Computed values

crystal, space group, functional, remark, result
P-6m2 MoC(10-11) on P2/c LuTaO4(010), -, r2SCAN+rVV10, this method failed a lab check: work of separation, interfacial work of separation 1.28 J/m²
film of tetragonal PrOI(001) on cubic InP(100), -, r2SCAN+rVV10 with HSE06 band edges, 4f levels left out, VBO (PrOI relative to InP) -2.09 eV; CBO (PrOI relative to InP) 0.849 eV
"film of TiSi2-type RuAl2(001) on orthorhombic LiC(112), lattice match 2", -, r2SCAN+rVV10 with HSE06 band edges, -, VBO (RuAl2 relative to LiC) 3.59 eV; CBO (RuAl2 relative to LiC) -0.459 eV
Pbca PdSe2(001) on P63/mmc WSe2(0001), -, r2SCAN+rVV10, -, interfacial work of separation 0.347 J/m²; minimum atom–atom distance between film and substrate 3.38 Å; interfacial dipole 0.0548 eV
film of orthorhombic Ca3SiO(001) on antifluorite Mg2Si(110), -, r2SCAN+rVV10 with HSE06 band edges, -, VBO (Ca3SiO relative to Mg2Si) 0.850 eV; CBO (Ca3SiO relative to Mg2Si) 0.866 eV
interface between Ir and SiO2, -, DFT (r2SCAN), a learned potential made the glass, metal gate effective work function 4.88 eV; vacuum work function of the electrode cleaved from the insulator 5.23 eV; rigid work of separation 0.591 J/m²
"cubic CdTe(110) on a tetragonal Y2Ge2O7(101) substrate, lattice match 2", -, r2SCAN+rVV10, -, interfacial work of separation 0.704 J/m²; minimum atom–atom distance between film and substrate 2.22 Å; interfacial dipole 0.244 eV
ordered InSb0.125As0.875, F-43m, r2SCAN+rVV10, -, bulk modulus B_0 58 GPa